First-principles data

RbNbCl6 (C2/c)
functional: r²SCAN+SOC
valence spin splitting: 0.00 meV
valence spin splitting coefficient α: 0.00 eV Å
conduction spin splitting: 0.00 meV
conduction spin splitting coefficient α: 0.00 eV Å

CdHCl3 (P2_1/m)
functional: r²SCAN+SOC
valence spin splitting: 0.00 meV
valence spin splitting coefficient α: 0.00 eV Å
conduction spin splitting: 0.00 meV
conduction spin splitting coefficient α: 0.00 eV Å

LiYBr4 (P2/m)
functional: r²SCAN+SOC
valence spin splitting: 0.00 meV
valence spin splitting coefficient α: 0.00 eV Å
conduction spin splitting: 0.00 meV
conduction spin splitting coefficient α: 0.00 eV Å

RbNaTiBr6 (P312)
functional: r²SCAN+SOC
valence spin splitting: 49 meV
conduction spin splitting: 0.00 meV

MgPt3O6 (Cmmm)
functional: r²SCAN+SOC
valence spin splitting: 0.00 meV
valence spin splitting coefficient α: 0.00 eV Å
conduction spin splitting: 0.00 meV
conduction spin splitting coefficient α: 0.00 eV Å

La4Ti3O12 (P-1)
functional: r²SCAN+SOC
valence spin splitting: 0.00 meV
valence spin splitting coefficient α: 0.00 eV Å
conduction spin splitting: 0.00 meV
conduction spin splitting coefficient α: 0.00 eV Å

Li2TeI6 (R-3)
functional: r²SCAN+SOC
valence spin splitting: 0.00 meV
valence spin splitting coefficient α: 0.00 eV Å
conduction spin splitting: 0.00 meV
conduction spin splitting coefficient α: 0.00 eV Å

C8H11N3O4Zn (P-1)
functional: r²SCAN+SOC
valence spin splitting: 0.00 meV
valence spin splitting coefficient α: 0.00 eV Å
conduction spin splitting: 0.00 meV
conduction spin splitting coefficient α: 0.00 eV Å

C13H20O5 (P21)
functional: r²SCAN+SOC
valence spin splitting: 0.00 meV
conduction spin splitting: 0.00 meV

CdNiF6 (R-3)
functional: r²SCAN+SOC
valence spin splitting: 0.00 meV
valence spin splitting coefficient α: 0.00 eV Å
conduction spin splitting: 0.00 meV
conduction spin splitting coefficient α: 0.00 eV Å

WO3 (P63/mcm)
functional: r²SCAN+SOC
valence spin splitting: 0.00 meV
valence spin splitting coefficient α: 0.00 eV Å
conduction spin splitting: 0.00 meV
conduction spin splitting coefficient α: 0.00 eV Å

CsHgAsO4 (P-1)
functional: r²SCAN+SOC
valence spin splitting: 0.00 meV
valence spin splitting coefficient α: 0.00 eV Å
conduction spin splitting: 0.00 meV
conduction spin splitting coefficient α: 0.00 eV Å

SrHfO3 (R-3)
functional: r²SCAN+SOC
valence spin splitting: 0.00 meV
valence spin splitting coefficient α: 0.00 eV Å
conduction spin splitting: 0.00 meV
conduction spin splitting coefficient α: 0.00 eV Å

marcasite FeTe2 (Pnnm)
functional: r²SCAN+SOC
valence spin splitting: 0.00 meV
valence spin splitting coefficient α: 0.00 eV Å
conduction spin splitting: 0.00 meV
conduction spin splitting coefficient α: 0.00 eV Å

CaTiO3 (R-3c)
functional: r²SCAN+SOC
valence spin splitting: 0.00 meV
valence spin splitting coefficient α: 0.00 eV Å
conduction spin splitting: 0.00 meV
conduction spin splitting coefficient α: 0.00 eV Å

Ba4P2O (I4mm)
functional: r²SCAN+SOC
valence spin splitting: 0.00 meV
conduction spin splitting: 0.00 meV